Simulation summary

At the HSE06 hybrid DFT level, the platinum interstitial (Ptᵢ) in low quartz (silicon(IV) oxide) (total magnetic moment 0 μB for q = 0 and 1 μB for q = -1) (remark: one charge is never the lowest (negative U)) shows an acceptor ionization energy (0/-) of 6.44 eV and a (0/-) CTL below the CBM of 1.39 eV.